Compound & Symmetry & Theory & Atomic volume [A^3/atom] \\
\hline
Cu4Ge & I4/m & r2SCAN meta-GGA & 12.2 \\
SrPd4Bi2 & P42/mnm & PET-OMat-S (machine-learned potential) & 22.0 \\
Mn3SiC & I4/mcm & MACE-MPA-0 (machine-learned potential) & 10.4 \\
Ni7Nb2 & C2/m & DFT (PBEsol) & 11.8 \\
Cr8MoVNb2 & P-4m2 & PET-OMat-S (machine-learned potential) & 13.4 \\
IrCoGe2 & P21 & r2SCAN meta-GGA & 13.8 \\
CaBa8Se3Te6 & P31m & DFT-LDA & 37.1 \\
MoRbBr6 & R-3m & BEEF-vdW & 36.5 \\
K2C4N4IBr & C2/m & DFT (PBEsol) & 24.6 \\
W5Al2 & R-3m & HSE06 hybrid DFT & 15.6 \\
Al8Pt5Ru3 & Pm-3m & DFT (PBEsol) & 13.7 \\
K2Ti2O5 & C2/m & r2SCAN meta-GGA & 15.6 \\
NbNi & P4/mmm & PET-OMat-S (machine-learned potential) & 14.4 \\
Zr2Ge & P-62m & PET-OMAD-S (machine-learned potential) & 19.7 \\
Ti5In2Bi & I4/mmm & PET-OMat-S (machine-learned potential) & 19.1 \\
Al4RhIr2 & P2/m & PET-MAD-S 1.6 (machine-learned potential) & 14.8 \\